DFT results

formula, system, theory, remark, min E_seg vs. substitutional solute in bulk Mo (E_seg < 0: segregation favored) [eV]
Cu at the Σ13 (510)[001] symmetric tilt grain boundary in bcc Mo, one solute atom per 0.76 nm², RPBE, the same calculation in r2SCAN missed its lab check, -0.78